Calculated properties

PBEsol ΔSCF on r2SCAN+rVV10 geometries gives a C atom (in CH3; bonded to 3 H, and to C of the surface) of reacted InMe3 (split into C2H6In (on O) and C2H6 (with CH3 from the slab, with no bond to the surface)) on α-cristobalite SiO2(101) with 4.9 OCH3 per nm² (coverage 0.61 per nm²) (remark: its lab check passed, but had no case like this; other products may be lower) a BE(C 1s) relative to E_vac of the surface prior to adsorption (single-line experimental calibration) of 289.65 eV.
transition-state theory on RPBE//r2SCAN+rVV10 predicts that the reaction O-H* + O-SiH(NMe2)2* → (O)2SiH(NMe2)* + HNMe2 (later ligand exchange; following O-H* + SiH(NMe2)3 → O-SiH(NMe2)2* + HNMe2; the grafted Si is bonded to one O of the surface) on Si(100)-(2×1), with one OH and one H on each dimer, and every OH on the same side of the row (1.18 nm² cell) (remark: r2SCAN+rVV10 missed its lab check on barriers; may be largely strain) has a decadic logarithm of the unimolecular rate constant in s⁻¹ for barrier crossing at 100 °C of 0.8, a decadic logarithm of the unimolecular rate constant in s⁻¹ for barrier crossing at 200 °C of 3.4, a decadic logarithm of the unimolecular rate constant in s⁻¹ for barrier crossing at 300 °C of 5.1 and a decadic logarithm of the unimolecular rate constant in s⁻¹ for barrier crossing at 400 °C of 6.3.
DFT-r2SCAN gives the recoil ejection of H2O from the surface of fluorinated monoclinic HfO2(001), with 7.6 bridging F per nm², then modified (added HF: 5.7 per nm²) (kick along the outward normal to the group H2O as a whole, which has 1 O-Hf bond to the surface and whose O lies 0.31 Å below the highest atom, 1.06 nm² cell at 0 K) a d(O–Hf) for the bond to the surface before the kick of 2.26 angstrom, a mean d_O-H within the group before the kick of 0.98 angstrom, a total Bader charge of the group before recoil of 0.08 e, a q_Bader of the kicked O (before the kick) of -1.30 e and a pre-recoil average Bader net charge of the hafnium atoms bonded to it of 2.72 e.
r2SCAN + T-matrix and Boltzmann transport gives the As_In defect in indium monophosphide (charge state +1, 1 unpaired electron, free-carrier scattering neglected, defect concentration 1 × 10²⁰ cm⁻³) (remark: this method missed its lab check on dopants that give free carriers; the defect's scattering is probably a little low; leaves out scattering by the defect's spin or reorientation) a phonon thermal conductivity k_ph at 300 K for a Casimir length of 20 nm of 3.58 W m⁻¹ K⁻¹, a phonon thermal conductivity k_ph at 300 K for a Casimir length of 100 nm of 7.00 W m⁻¹ K⁻¹ and a phonon thermal conductivity k_ph at 300 K for a Casimir length of 1000 nm of 11.6 W m⁻¹ K⁻¹.
r2SCAN+rVV10 predicts that the reaction Sb(CH3)3(g) → Sb(CH3)2* + CH3* (dissociative adsorption; Sb(CH3)2 goes to the P atom and CH3 to the Ga atom) at two bonded surface atoms (bare Ga and bare P) on clean GaP(110) (1.25 nm² cell) has a ΔE_ZPE for the forward barrier from the adsorbed state of -0.05 eV, a vibrational zero-point contribution to the saddle-point energy relative to the reactants at infinite separation of -0.02 eV, a zero-point energy correction to the adsorption energy before reaction of 0.03 eV and a zero-point correction to the energy of reaction, from isolated reactants to the product of 0.01 eV.
DFT-r2SCAN gives polar orthorhombic (Pca21) HfO2 with Ca on 6.25% of the cation sites and Ta on 12.5% of the cation sites (at zero stress, one Hf26Ta4Ca2O64 SQS realization, spatially uniform switching, roles of polar and spacer layers exchanged) (remark: the same calculation in r2SCAN+rVV10 missed its lab check; real films switch at far lower fields) an ideal coercive field from the steepest point of the switching energy profile, forward of 10.6 MV/cm and an intrinsic coercive field from the maximum slope of the switching path, backward of 16.4 MV/cm.
a collision-limit estimate on ωB97M-V//PBE0-D3(BJ) gives the gas-phase reaction LaCp2Ph → LaCp2 + Ph (remark: not checked against measurements) an upper bound on log10(k∞/s⁻¹) at 200 °C of -17.7, an upper bound on log10(k∞/s⁻¹) at 300 °C of -11.1 and an upper bound on log10(k∞/s⁻¹) at 400 °C of -6.6.
RPBE//r2SCAN+rVV10 gives the reaction O-Sn(iPr)(NMe2)2* + H2O → O-Sn(iPr)(NMe2)(OH)* + HNMe2 (co-reactant's ligand exchange; following O-H* + Sn(iPr)(NMe2)3 → O-Sn(iPr)(NMe2)2* + HNMe2; the grafted Sn is bonded to one O and two OH of the surface) on hydroxylated β-Ga2O3(010), with 5.8 terminal OH and 5.8 bridging OH per nm² (1.37 nm² cell) (remark: not checked against measurements; the reference surface relaxed to a lower form) an E_ads before reaction (negative = bound) of -0.19 eV, a reaction energy at the most stable site found, from separated reactants to separated products of -1.44 eV and a reaction energy ΔE, separated reactants → adsorbed products (before desorption) of -0.49 eV.
DD-PBE0 on HSE06 geometries gives the Ca_Al defect in α-aluminum(III) oxide (net charge +1, spin quantum number 1, approx. C1 local symmetry) a summed spin population Σρ(Al) of -0.04 electrons, a summed spin population Σρ(Ca) of 0.03 electrons and a summed spin population Σρ(O) of 2.01 electrons.
DFT-r2SCAN gives an additional B atom in a-TiN (mean of the supercells, without zero-point correction) (remark: not checked against measurements; an unconverged hop may be higher; for H in metallic glasses such barriers are mostly above the measured ones; a learned potential made the glass) an effective permeation barrier per atom, relative to α-rhombohedral B of 2.35 eV.
optB88-vdW//rev-vdW-DF2 gives CHOH(a) → HCO(a) + H(a) on RuAl(110)-Al/Ru (remark: not checked against measurements) a ΔE of reaction with adsorbates at infinite separation of -0.88 eV.
PBEsol + non-self-consistent spin-orbit coupling on rescaled r2SCAN geometries predicts that a suspended (110)-oriented film, 1.32 nm in thickness, of Al3Os2 (space group I4/mmm) (6-layer slab at 300 K, current in the [1-10] direction) (remark: not checked against measurements) has a Sharvin conductance per width G_Sh/W at a Fermi-level offset of -0.2 eV of 8.62 G₀/nm, a Sharvin conductance per width G_Sh/W at a Fermi-level offset of -0.1 eV of 9.30 G₀/nm, a Sharvin conductance per width G_Sh/W at a Fermi-level offset of +0.1 eV of 7.20 G₀/nm and a Sharvin conductance per width G_Sh/W at a Fermi-level offset of +0.2 eV of 5.63 G₀/nm.
PBEsol on HSE06 geometries gives the (Te_As + Ga_As) complex in gallium monoarsenide (charge 0, spin 1/2, about Cs symmetry, nucleus: Ga with 3 As at 2.45 to 2.47 Å and 1 Ga at 2.56 Å, 2.56 Å from the atom with the most spin) a Voronoi atomic spin population ρ of 0.171 electrons.
r2SCAN on HSE06 geometries gives C on O's site next to Y on Hf's site in HfZrO4 (space group Pc) (polar orthorhombic phase, Hf and Zr in alternate (001) planes, charge 0, spin 1/2, on the O site with 2 Hf and 2 Zr at a mean 2.19 Å, about C1 symmetry, nucleus: Zr with 7 O at 1.99 to 2.28 Å, 4.54 Å from the atom with the most spin) (remark: this charge is never the stable one) a Voronoi atomic spin population ρ of 0.005 electrons.
PBEsol on HSE06 geometries predicts that the (H_i + Mg_C) complex in diamond (carbon) (charge state +1, S = 1, approximately C_3v symmetry) (remark: such values missed their lab check; not corrected for spin contamination) has a ZFS parameter D (spin-spin only) of 1645 MHz and a magnitude of the spin-spin contribution to the fine-structure parameter E of 0.00 MHz.
r2SCAN+rVV10 predicts that the etch step (*GeH)(*Si)2Si(OH) + HF(g) + HF(g) → (*Si)2SiF(OH) + *GeH2 + HF(g) (HF breaking the Si-Ge dimer bond, with a second HF as the proton's relay) on Si0.5Ge0.5(100) surface with OH on the Si atom and H on the Ge atom of every dimer, on alternating sides of the dimer row (initial coordination shell of Si: O at 1.66 Å, two Si at 2.35 and 2.36 Å, Ge at 2.47 Å, rupture of the 2.47 Å bond, supercell area 1.22 nm²) (remark: one random arrangement of the alloy) has a ZPE(TS) − ZPE(adsorbed reactant) of -0.15 eV, a transition-state ZPVE relative to that of the separated reactants of 0.02 eV, a ΔE_ZPE (coadsorption of both molecules, before reaction) of 0.16 eV and a ZPE correction to the reaction energy (separated reactants → separated products) of 0.03 eV.
RPBE on rescaled PBEsol geometries gives the solute W on the (111) surface of Ir (space group Fm-3m) (unreconstructed, with the B step (close-packed, with a triangular microfacet), on the vicinal (332) surface with terraces 12.5 Å wide, one W per 8.1 Å of step, relative to W in place of a top-layer Ir atom in the terrace's middle) (remark: not checked against measurements) a relative energy of the solute on a step-edge Ir lattice site of 0.10 eV, a site energy for substitution of a top-layer Ir atom at the foot of the step of -0.47 eV, a site energy as a step-attached adatom (extra Ir atom referenced to the bulk) of 1.15 eV and a relative energy of the adatom-on-terrace configuration (additional Ir atom taken at the bulk energy per atom) of 1.99 eV.
r2SCAN-D4/SMD//B3LYP-D4 predicts that aqueous-phase HF2⁻-induced Zn–O cleavage of Zn(OH)(H2O)2–OSn(OH)3 (a cluster representing an oxide of In, Ga, Zn or Sn, such as IGZO or ITO) (3 additional explicit water molecules, 1 M etchant, pathway in which the metal first binds the incoming group) (remark: this method missed its lab check; the metal has fewer neighbors than in many solids, so may react far more easily than its film; the metal may hold too few waters; ωB97M-V's barriers on metals are below measured ones; forms with a further bridge, which can be much lower, were left out) has a log10 of the per-bond transition state theory rate in s⁻¹ at 25 °C in 1 M etchant of 6.3.
TASK on r2SCAN geometries predicts that 3C-SiC (F-43m) with Se on 3.12% of the Si sites (1.5×10²¹ cm⁻³) (periodic array of neutral dopants, at the undoped r2SCAN lattice, site symmetry -43m, no spin-orbit coupling) (remark: the same calculation in HSE06 missed its lab check; another form is close in energy, and other methods may prefer it; the Fermi level is uncertain) has an E_F − E_V of 2.758 eV.
r2SCAN+rVV10 predicts that the Cl_Sb defect in ordered Ga0.5Al0.5Sb (space group P-4m2) (alloy with an ordered atomic arrangement) has a Bader charge on Cl for defect charge state q = +2 of -0.90 e, a Bader charge on Cl for defect charge state q = 0 of -0.95 e and a Bader charge on Cl for defect charge state q = -1 of -0.96 e.
RPBE on r2SCAN geometries gives the silicon recoil atom in carborundum (space group P63mc) (4H phase, one MD run in a 192-atom cell at 0 K, primary knock-on atom at one of the nonequivalent lattice sites with 4 carbon neighbours, launched with 42.8 eV roughly 3° from [000-1] and 68° from head-on with a bonded atom, its line of flight missing the carbon atom 3.1 Å ahead by 0.2 Å) (remark: not checked against measurements) a max. PE over trajectory frames (perfect lattice taken as zero) of 29.55 eV.
HSE06 ΔSCF on r2SCAN+rVV10 geometries gives a C atom (in C2HF3O2; bonded to 2 O and C, and to N of the surface) of reacted CF3COOH (inserted into a surface Si-N bond) on a-Si2N2O whose surface holds 1.7 NH2, 3.4 OH and 3.4 NH per nm² (at a coverage of 0.85/nm²) (remark: not checked against measurements; one small patch, and a learned potential made the glass; the surface is metastable, as it has a lower form; other products may be lower) a ΔE_B(C 1s) relative to C coordinated by 2 O and one C in CF3COOH gas of -1.67 eV.
DFT-r2SCAN predicts that Ru (space group P63/mmc) (in biaxial tension in (11-20), equal strains in the plane, free along its normal) (remark: past the first instability in r2SCAN) has a volumetric strain under a biaxial strain of 8% of 12.2 %, a volumetric strain under a biaxial strain of 10% of 15.4 %, a volumetric strain under a biaxial strain of 12% of 18.5 %, a volumetric strain under a biaxial strain of 14% of 21.4 %, a volumetric strain under a biaxial strain of 15% of 22.7 % and a volumetric strain under a biaxial strain of 16% of 21.9 %.
r2SCAN with semicore states predicts that an O atom (bonded to 3 In at 2.11 to 2.15 Å) in non-crystalline In–Ga–Zn oxide with [In]:[Ga]:[Zn] = 4:1:1 (non-defective cell, melt-quench realization 7) (remark: such values missed their lab check; a learned potential made the glass) has a NQCC C_Q for ¹⁷O of 5.67 MHz.
DFT-r2SCAN gives an O atom (bonded to 4 In; 3.53 Å from the defect) at an O vacancy (charge +2; the missing O was bonded to 4 In; nearest metals In at 2.2 Å, In at 2.5 Å, In at 2.6 Å, In at 2.7 Å and In at 3.1 Å) in non-crystalline In–Ga–Zn oxide with [In]:[Ga]:[Zn] = 3:1:1 (remark: such values missed their lab check; a learned potential made the glass; the sign means little, as η is near 1) a NQCC C_Q for ¹⁷O of 3.41 MHz and an asymmetry parameter of the nuclear quadrupole interaction of 0.90.
HSE06 on r2SCAN+rVV10 geometries gives vacancy-compensated La-doped Pca2₁ HfO2, La on 12.5% of cation sites and vacancies on 3.12% of O sites (biaxially strained (+2%) (001) film, single Hf28La4O62 SQS, coherent polarization reversal, O-crossing path through Pbcm (cation planes traversed)) (remark: the polar phase is strongly distorted; includes an atom's hop to another site) a computed band-gap energy (at the transition state) of 4.72 eV.
harmonic transition-state theory on rev-vdW-DF2 predicts that the conversion of adsorbed NH3 and adsorbed iodine into adsorbed NH2 and adsorbed HI on Co/Si-terminated CoSi2(110) (remark: this method missed its lab check on barriers) has a log10 k_fwd (s⁻¹ per site, unit coverages) at 200 °C of -1.3, a log10 k_fwd (s⁻¹ per site, unit coverages) at 300 °C of 1.1, a log10 k_fwd (s⁻¹ per site, unit coverages) at 400 °C of 2.8 and a log10 k_b (s⁻¹ per site, unit coverages) at 300 °C of 8.5.
LAK ΔSCF on r2SCAN geometries predicts that an O atom (of a hydroxyl; neighbours Zn at 1.99 Å (which has 4 O), Zn at 2.00 Å (4 O), Zn at 2.15 Å (4 O); H at 0.987 Å; 0.99 Å from the defect) at interstitial H (charge +1; as a hydroxyl; nearest metals Zn at 2.3 Å, Zn at 2.5 Å, Zn at 2.5 Å, In at 2.6 Å and Zn at 2.7 Å) in amorphous In-Zn-O with In:Zn = 1:2 (remark: a learned potential made the glass; without the cell's charged background, about 0.2 eV higher per unit of positive charge) has an oxygen 1s core-level binding energy minus its mean value in the film without defects of 1.25 eV.
LAK on r2SCAN geometries gives a Zn atom (bonded to 4 O; 2.71 Å from the defect) at an O vacancy with one H 3.0 Å away (charge -1; as H on metal; the missing O was bonded to 1 Ga and 2 Zn; the metals nearest to the vacant site are Ga at 1.6 Å, Zn at 1.7 Å, Zn at 2.0 Å, Zn at 3.0 Å and Zn at 3.2 Å) in non-crystalline In–Ga–Zn oxide with [In]:[Ga]:[Zn] = 5:1:3 (remark: such values missed their lab check; a learned potential made the glass; it may ionize in a larger cell; metals trap two of the electrons, and in HSE06 such forms are almost never as stable as charge +1) a ⁶⁷Zn quadrupole coupling constant (C_Q) of 25.0 MHz.
a mean-field microkinetic model on optB88-vdW//rev-vdW-DF2 (worse than guessing on published processes) predicts that thermal ALD of ZrSi2 onto the Si-terminated ZrSi2(021) substrate (c < a < b axis convention) with a ZrI4 → SiCl4 → H2 cycle (doses: 10 Pa for 2 s then 100 Pa for 10 s then 100 Pa for 10 s, with 5 s purges) (remark: this model missed its lab check; some by-products' volatility is assumed; no growth of ZrSi2; that may be false, as this functional puts deposition too far uphill; not yet steady) has a net Si gain per ALD cycle at a substrate temperature of 300 °C of 0.00 atoms/nm² and a net Zr gain per ALD cycle at a substrate temperature of 300 °C of 0.00 atoms/nm².
non-spin-polarized r2SCAN+rVV10//rev-vdW-DF2 in VASP gives the dissociation of adsorbed CFO into adsorbed CF and O on Pt(111) (remark: the same calculation in rev-vdW-DF2 missed its lab check; these minima needn't be the lowest) a forward activation energy from the local minimum immediately preceding the transition state of 2.185 eV and a reverse E_a from the product-side minimum next to the TS of 1.119 eV.
r2SCAN on HSE06 geometries predicts that the (Zn_Al + Hf_Al) complex in aluminium nitride (charge -1, spin 1/2, about Cs symmetry, nucleus: Al with 4 N at 1.87 to 1.90 Å, 5.28 Å from the atom with the most spin) (remark: rough, as it's sensitive to the k-mesh; the isotropic part lacks core polarization) has a ²⁷Al isotropic hyperfine coupling constant of 22.2 MHz and a ²⁷Al anisotropic hyperfine constant b (A∥ = a + 2b) of 0.99 MHz.